First-principles data

DFT (r2SCAN) gives a Rh atom occupying an Al lattice site (RhAl) in CuAu-ordered GaAlAs$_{2}$ (ordered alloy) a distance from the Rh atom to its nearest neighbour, As (charge +2) of 2.37 Å, a displacement of the Rh atom from the lattice site (charge +2) of 0.06 Å, a distance from the Rh atom to its nearest neighbour, As (charge +1) of 2.39 Å, a displacement of the Rh atom from the lattice site (charge +1) of 0.04 Å, a distance from the Rh atom to its nearest neighbour, As (charge -1) of 2.43 Å and a displacement of the Rh atom from the lattice site (charge -1) of 0.01 Å.